Calculated properties

ωB97M-V//r2SCAN+rVV10 run on SF6 adsorbed on α-cristobalite SiO2(101) with 4.9 single silanols per nm², coverage 0.61 per nm², intact (remark: the same calculation in r2SCAN+rVV10 missed its lab check) finished: adsorption energy (negative if bound) = -0.28 eV
RPBE//rev-vdW-DF2 run on Ru(tmm)(CO)3 adsorbed on Ru(0001) precovered with 10.1 H per nm², 1.59 nm² cell, tmm: trimethylenemethane (remark: the same calculation in rev-vdW-DF2 missed its lab check on clean surfaces; an adsorbed state may be short-lived; the search may have missed a lower arrangement of the layer) finished: adsorption energy (negative if bound) = -0.35 eV, change in adsorption energy from the clean surface (positive if weaker) = 0.73 eV
rev-vdW-DF2 run on Ru(EtCp)2 adsorbed on bare Ir(111), coverage 0.98 × 10¹⁴ cm⁻², molecular state (remark: the same calculation in r2SCAN+rVV10 missed its lab check; partly dissociated, with a bond stretched by over 18%; at best metastable, as a reacted form is lower in r2SCAN+rVV10) finished: adsorption energy (negative if bound) = -1.09 eV
r2SCAN+rVV10 run on AlCl₃ on alpha-Al₂O₃(0001) bearing 5.1 singly coordinated OH and 5.1 bridging OH per nm², coverage 0.73 × 10¹⁴ cm⁻², molecular state (remark: not checked against measurements; counts from the monomer, though the vapour can be largely dimers; a bond of the surface opens) finished: adsorption energy (negative if bound) = -2.65 eV
RPA+rSE@PBEsol//r2SCAN+rVV10 run on H₂O adsorbed on H-terminated 4H-SiC(000-1), with one H on each top C atom, coverage 1.02 × 10¹⁴ cm⁻², molecular state (remark: not checked against measurements) finished: adsorption energy (negative if bound) = -0.14 eV
rev-vdW-DF2 run on MoF₅ adsorbed on the silicon-terminated (112) face of tetragonal MoSi₂ already carrying 16.9 silicon adatoms per square nanometer, slab area 1.24 × 10⁻¹⁴ cm² per cell (remark: this method missed its lab check on clean surfaces; the surface itself rearranges; the layer rearranges into a lower form than its reference; an adsorbed state may be short-lived; a ligand has nearly left the adsorbed molecule; the layer has a lower arrangement that the search missed) finished: adsorption energy (negative if bound) = -1.90 eV, change in adsorption energy from the clean surface (positive if weaker) = 0.85 eV
CCSD(T)-corrected RPA+rSE//r2SCAN+rVV10 run on Al(CH3)3 on mono-H-terminated Si(100)-2×1 (one H per dimer atom), coverage 0.85 × 10¹⁴ cm⁻², molecular state (remark: not checked against measurements; counts from the monomer, though the vapour can be largely dimers) finished: adsorption energy (negative if bound) = -0.49 eV
vdW-DF2 run on BF₃ adsorbed on the clean Mo(110) surface, coverage 0.89 × 10¹⁴ cm⁻², molecular state (remark: the same calculation in r2SCAN+rVV10 missed its lab check) finished: adsorption energy (negative if bound) = -0.27 eV
r2SCAN+rVV10 run on hexafluoroacetylacetone (enol) adsorbed on bare β-Mo2N(001), coverage 0.69 per nm², intact (remark: this method missed its lab check; the surface is metastable, as it has a lower form) finished: adsorption energy (negative if bound) = -4.15 eV
RPBE-D3//r2SCAN+rVV10 run on Br₂ on a suspended single layer of MoS₂, coverage 0.72 × 10¹⁴ cm⁻², molecular state (remark: not checked against measurements) finished: adsorption energy (negative if bound) = -0.36 eV
r2SCAN+rVV10 run on HNMe2 adsorbed on bare NiSi(010), in the setting Pnma, whose b is the shortest axis, coverage 0.89 × 10¹⁴ cm⁻², molecular state (remark: not checked against measurements; the thin slab distorts; the surface is metastable, as it has a lower form) finished: adsorption energy (negative if bound) = -1.77 eV
rev-vdW-DF2 run on adsorbed SiClI₃ on the Si-terminated (011) facet of PtSi (axes chosen so that b < a < c) (remark: this method missed its lab check; a pose with a barely broken bond is lower; some starts fell apart, so it may be short-lived) finished: adsorption energy (negative if bound) = -0.70 eV, formation energy (against HCl(g), SiH4(g), HI(g) and H2(g)) = -3.46 eV
rev-vdW-DF2//r2SCAN+rVV10 run on HfI₄ adsorbed on a β-Si₃N₄(0001) surface terminated with 6.0 NH₂ nm⁻² and 6.0 NH nm⁻², coverage 0.67 × 10¹⁴ cm⁻², molecular state (remark: not checked against measurements) finished: adsorption energy (negative if bound) = -0.98 eV
ωB97M-V//r2SCAN+rVV10 run on Pt(MeCp)Me3 adsorbed on hydroxylated wurtzite ZnO(10-10), with 3.0 terminal OH, 3.0 bridging OH and 3.0 H2O per nm², coverage 0.75 × 10¹⁴ cm⁻², molecular state (remark: not checked against measurements) finished: adsorption energy (negative if bound) = -0.73 eV
r2SCAN+rVV10 run on iPrOH adsorbed on a free monolayer of WSe2, coverage 0.66 × 10¹⁴ cm⁻², molecular state (remark: not checked against measurements) finished: adsorption energy (negative if bound) = -0.34 eV
RPBE-D3//r2SCAN+rVV10 run on adsorption structure of NF₃ on bare, non-hydroxylated m-ZrO₂(-111), coverage 0.75 × 10¹⁴ cm⁻², molecular state (remark: not checked against measurements; at best metastable, as a reacted form is lower in r2SCAN+rVV10) finished: adsorption energy (negative if bound) = -0.19 eV
HSE06-D3//r2SCAN+rVV10 run on Hf(NMe2)4 adsorbed on fluorinated monoclinic HfO2(001), with 7.6 bridging F per nm², coverage 0.95 × 10¹⁴ cm⁻², molecular state (remark: not checked against measurements; one of several forms of this termination; the surface is metastable, as it has a lower form) finished: adsorption energy (negative if bound) = -3.55 eV
vdW-DF2 run on 2,2,6,6-tetramethyl-3,5-heptanedione (enol) adsorbed on TiN(111), with a full layer of O in the places of the next N, and H on one O in three, coverage 0.62 per nm², intact (remark: not checked against measurements; an idealized termination) finished: adsorption energy (negative if bound) = -1.10 eV
RPBE-D3//r2SCAN+rVV10 run on pyridine adsorbed on bare In0.5Ga0.5As(110), coverage 0.69 per nm², intact (remark: the same calculation in r2SCAN+rVV10 missed its lab check; the alloy is an ordered stand-in) finished: adsorption energy (negative if bound) = -1.02 eV
optB88-vdW run on WF6 adsorbed on bare C54-TiSi2(001), coverage 0.64 per nm², intact (remark: not checked against measurements; the thin slab distorts; the surface is metastable, as it has a lower form; at best metastable, as a reacted form is lower in r2SCAN+rVV10) finished: adsorption energy (negative if bound) = -2.98 eV
r2SCAN+rVV10 run on ethanethiol on the clean Cu(111) surface, coverage 1.14 × 10¹⁴ cm⁻², molecular state (remark: this method missed its lab check) finished: adsorption energy (negative if bound) = -0.93 eV
rev-vdW-DF2//r2SCAN+rVV10 run on RuCp2 adsorbed on fluorinated anatase TiO2(101), with 5.2 terminal F and 5.2 bridging F per nm², coverage 0.86 × 10¹⁴ cm⁻², molecular state (remark: not checked against measurements; the gap nearly closes, so it's sensitive to the cell and method) finished: adsorption energy (negative if bound) = -0.86 eV